We ran r²SCAN on the (100) surface of CrP2 (space group C2/m) (14.1 Å film) and found that its E_surf is 1.52 J m⁻².
We ran HSE06 on the (100) surface of LaAgOSe (space group P4/nmm) (10.2 Å film) and found that its E_surf is 0.82 J m⁻².